According to RPBE//rev-vdW-DF2, the reaction CH3CH2I* → CH2CH2I* + H* on Ru(0001) precovered with 9.8 O per nm² (1.02 nm² cell) (remark: not checked against measurements) has a ΔrE for separately adsorbed species of 1.17 eV.
At the level of a mean-field microkinetic model on RPBE//rev-vdW-DF2 (worse than guessing on published processes), thermal ALD of TiSi2 on Si/Ti-terminated C54-TiSi2(131) (axes a < b < c) from Ti(CH3CH(CH3)O)4, then SiH2I2 (doses: 10 Pa for 2 s then 100 Pa for 10 s, with 5 s purges) (remark: this model missed its lab check; growth from the precursor alone may be false; the model has no sink for the precursor's carbon, so any that stays limits growth; saturation is unsure, as dense layers rebuild the surface; no growth of TiSi2, with solid SiC favoured; that may be false, as this functional puts deposition too far uphill) shows a net GPC (Si, 100 °C) of 0.00 atoms/nm², a net GPC (Ti, 100 °C) of 0.00 atoms/nm², a net GPC (Si, 200 °C) of 0.10 atoms/nm² and a net GPC (Ti, 200 °C) of 0.052 atoms/nm².
According to harmonic transition-state theory on rev-vdW-DF2, Ni(PF3)4* → Ni(PF3)3* + PF3* on Al-terminated Ni2Al3(10-11) (remark: this method missed its lab check on barriers; only an estimate, as no saddle converged) has a log10 k_fwd (s⁻¹) at 200 °C of 5.4, a log10 k_fwd (s⁻¹) at 300 °C of 6.7, a log10 k_fwd (s⁻¹) at 400 °C of 7.6 and a common logarithm of the reaction probability per molecule striking the surface from the gas at 300 °C of -6.2.
According to ωB97X-D3(BJ), the vapor-phase conversion of MoCl4 and Al(C2H5)3 into Mo(C2H5)Cl3 and Al(C2H5)2Cl by exchange of ligands has a distance between the Mo and Cl atoms of the reacting bond in the first reactant of 2.22 Å, a MBO(Mo–Cl) for the reacting bond in the first reactant of 1.12, a q(Mo) (Hirshfeld, reactant 1) of 0.61 e, a R_Al–C (reacting bond in reactant 2) of 1.96 Å, a Mayer bond order (MBO) of the reactive Al–C bond in the second reactant of 1.03 and a net atomic charge of Al in the second reactant from Hirshfeld analysis of 0.57 e.
At the r2SCAN meta-GGA level, an O atom (bonded to 1 In and 3 Zn; 2.94 Å from the defect) at an O vacancy (charge 0; the missing O was bonded to 1 In, 1 Ga and 2 Zn; nearest metals Ga at 1.5 Å, Zn at 1.7 Å, Zn at 2.1 Å, In at 2.4 Å and Zn at 3.4 Å) in amorphous phase of In-Ga-Zn-O with 4:2:3 cation stoichiometry (remark: not checked against measurements; a learned potential made the glass; with the core hole its sign may differ) shows an O 1s BE shift (initial state only) vs. mean O BE of the defect-free film of -0.29 eV and a ΔEB(O 1s, initial state) with respect to the same site in the defect-free cell of 0.12 eV.
At the r2SCAN+rVV10 level, zinc blende Zn0.67Mg0.33O with Ce on 2.08% of the cation sites and compensating vacancies on 2.08% of the cation sites (stress-free, one quasi-random Zn30Mg16CeO48 cell) shows an effective coordination number of Zn of 4.0, an average bond length of Zn of 1.970 Å, an effective coordination number of Mg of 4.0, an average bond length of Mg of 1.959 Å, an effective coordination number of Ce of 4.4 and an average bond length of Ce of 2.210 Å.
According to r2SCAN+rVV10, the band of the O-H stretch of weakly hydrogen-bonded OH bonded to Si (the lower in wavenumber of 2 such; one mode per cell) at the reacting site before the step O-H* + Si(nPr)Cl3 → O-SiCl3* + C3H8 on (101) surface of α-cristobalite SiO2 with 4.9 Q³ silanols/nm² (simulation cell of 1.6 nm²) has a mean bond length ⟨r⟩ of the stretching bonds of 0.968 Å, a longitudinal Cartesian force constant between the bonded atoms of 47.1 eV/Å² and a H···O H-bond distance of 2.30 Å.
According to HISS, the Mg(Zn)–v(In) center in InGaZnO4 (space group P2/m) (cation-ordered structure, In site coordinated by 6 O, average distance 2.19 Å, total magnetic moment 1 μB for q = -2 and 0 μB for q = -3) (remark: the same atoms are lower as another defect; the pair isn't bound at some charges; such values missed their lab check) has a reorganization energy in charge state -2, from the optimized geometry of charge state -3 of 1.33 eV, a S (q = -2, from the q = -3 geometry) of 40, an effective phonon frequency ħΩ for charge state -2 in the -2/-3 configuration coordinate diagram of 30 meV, a reorganization energy in charge state -3, from the optimized geometry of charge state -2 of 1.41 eV, a S (q = -3, from the q = -2 geometry) of 37 and an effective phonon frequency ħΩ for charge state -3 in the -2/-3 configuration coordinate diagram of 34 meV.